DFT results

transition-state theory with Eckart tunneling on ωB97M-V//ωB97X-D3(BJ) predicts that the reaction of Ta(OH)F₄ with H₂O to form Ta(OH)₂F₃ and HF in the gas phase (remark: this method missed its lab check on rates) has a log10 of the rate constant in cm³ molecule⁻¹ s⁻¹ (100 °C, high-pressure limit) of -15.6, a log10 of the rate constant in cm³ molecule⁻¹ s⁻¹ (200 °C, high-pressure limit) of -15.1, a log10 of the rate constant in cm³ molecule⁻¹ s⁻¹ (300 °C, high-pressure limit) of -14.8 and a log10 of the rate constant in cm³ molecule⁻¹ s⁻¹ (400 °C, high-pressure limit) of -14.5.
HSE06+D3(BJ) gives an extra hydrogen atom in an interstitial position near the boundary between Al₂O₃ (amorphous) and MoS₂ (monolayer) (0.4 Å from interface 1 in a-Al₂O₃, bonded to 1 O for q = +1 and to 1 S for q = -1) (remark: one site in one model; one charge is only metastable; this method missed its lab check) a transition level above valence band of monolayer MoS2 (+1/-1) of 2.72 eV, a transition level below conduction band of monolayer MoS2 (+1/-1) of -0.60 eV, a transition level above valence band of amorphous Al2O3 (+1/-1) of 3.28 eV and a transition level below conduction band of amorphous Al2O3 (+1/-1) of 2.16 eV.
harmonic transition-state theory on rev-vdW-DF2 gives the step CH₃OH* → CH₃O* + H* on DMBD-precovered Ru(101̄5) (1.2 DMBD/nm²) (1.69 nm² cell, dmbd: 2,3-dimethylbutadiene) (remark: this method missed its lab check on clean surfaces' barriers; any barrier to entering the layer is left out) a log10 of the reaction probability per collision from the gas (300 °C, if the layer doesn't block it) of 0.0.
RPBE//rev-vdW-DF2 gives Cl loss from adsorbed CoCl₂ to give CoCl* and Cl* on the Al/Co termination of CoAl(110) after preadsorption of 6.6 CH₃/nm² (0.91 nm² surface supercell) (remark: this method puts whole depositions too far uphill; the layer rearranges into a higher form than its reference, and a lower one may exist) a reaction energy (each species adsorbed separately) of 0.31 eV.